According to SevenNet-l3i5 (machine-learned potential), IrRuSr₈O₁₂ [R-3, no. 148] has a volume of 15.2 Å³ per atom.
According to r²SCAN, Sn₃PtRh₂La₃ [P31m, no. 157] has a density of states within about 0.4 eV of the Fermi level of 0.493 states/eV per atom.
At the r²SCAN level, Pt₆FeV₂(10-10) [P-62m, no. 189] (12.7 Å thin film) (remark: not the ground state) shows a density of states within about 0.2 eV of the Fermi level of 0.779 states/eV per atom, a spin polarisation near the Fermi level of 12.87 % and a largest spin moment on one atom of 3.414 μB.
At the PBEsol level, the (10-10) face of cesium hexachlorostannate(IV) [P-3m1, no. 164] (18.7 Å thin film) shows an electron affinity of 3.66 eV.